DFT results

r2SCAN predicts that the (102) surface of AgCd2InSe4 (I-42m) has a specific surface energy of 0.4 J m-2.
r2SCAN predicts that La2MgSnO6 (P21/c, monoclinic) has a K0 of 146 GPa.